Measurements on HfN (Fm-3m) find a work function of 3.7 eV. A (110)-oriented surface of rock-salt hafnium mononitride (outermost layer HfN, subsurface HfN) was studied in r2SCAN, where its E$_{vac}$ − E$_{F}$ equals 3.8 eV.
A (10-11)-oriented surface of CeNi$_{2}$Al$_{3}$ (space group P6/mmm) (outermost layer Ni, subsurface Al) was studied in r2SCAN, where its E$_{vac}$ − E$_{F}$ equals 4.3 eV.
Within r2SCAN, a (10-10)-oriented surface of La$_{3}$Al$_{4}$Ge$_{6}$ (space group P-3m1) (outermost layer AlGe$_{2}$ (out of Al$_{2}$Ge$_{3}$), subsurface AlGe$_{2}$ (out of Al$_{2}$Ge$_{3}$) and 3 La) is found to have an E$_{vac}$ − E$_{F}$ of 4.5 eV.
A (0001)-oriented surface of EuCuP (space group P6$_{3}$/mmc) (outermost layer half a plane of Eu, subsurface CuP) was studied in r2SCAN, where its E$_{vac}$ − E$_{F}$ equals 2.5 eV.
A (111)-oriented surface of Sc$_{2}$GaGe (space group Amm2) (outermost layer Ge, subsurface Sc) was studied in r2SCAN, where its E$_{vac}$ − E$_{F}$ equals 4.1 eV.
Within r2SCAN, a (100)-oriented surface of cubic Laves phase EuRh$_{2}$ (outermost layer half a plane of Rh, subsurface Eu) is found to have an E$_{vac}$ − E$_{F}$ of 3.4 eV.
Within r2SCAN, the (100) surface of Cr3Co (space group Pm-3n) (ending in Cr2Co over Cr) is found to have an E$_{vac}$ − E$_{F}$ of 4.7 eV.
Within r2SCAN, the (100) surface of Y7Au2Te2 (space group Imm2) (ending in Y7Au2Te2 over Y7Au2Te2) is found to have an E$_{vac}$ − E$_{F}$ of 3.1 eV.
Within r2SCAN, a (01-12)-oriented surface of Li$_{3}$Al$_{2}$ (space group R-3m) (outermost layer half a plane of Li, subsurface Li and Al) is found to have an E$_{vac}$ − E$_{F}$ of 3.1 eV.
Within r2SCAN, the (110) surface of rutile TaO2 (space group P42/mnm) (ending in O over Ta2O2) is found to have an E$_{vac}$ − E$_{F}$ of 3.7 eV.
Within r2SCAN+rVV10, a (111)-oriented surface of ZnCr$_{2}$Te$_{4}$ (space group Fd-3m) (outermost layer Zn, subsurface 3 Te) is found to have an E$_{vac}$ − E$_{F}$ of 5.7 eV.
A (001)-oriented surface of Sc$_{3}$Se (space group Cmcm) (outermost layer Sc, subsurface Sc) was studied in r2SCAN, where its E$_{vac}$ − E$_{F}$ equals 3.2 eV.
Within r2SCAN, the (100) surface of Sc3Se4 (space group C2/m) (ending in half a plane of Sc over 2 Se) is found to have an E$_{vac}$ − E$_{F}$ of 2.4 eV.
Within r2SCAN, the (110) surface of Ba3Nb16O23 (space group Cmmm) (ending in O over Ba and NbO) is found to have an E$_{vac}$ − E$_{F}$ of 2.5 eV.
A (001)-oriented surface of Ti$_{6}$Mo$_{2}$Zn (space group C2/m) (outermost layer half a plane of Zn, subsurface Ti) was studied in r2SCAN, where its E$_{vac}$ − E$_{F}$ equals 3.8 eV.
A (01-12)-oriented surface of Gd$_{5}$Fe$_{2}$B$_{6}$ (space group R-3m) (outermost layer half a plane of Fe, subsurface Gd) was studied in r2SCAN, where its E$_{vac}$ − E$_{F}$ equals 2.8 eV.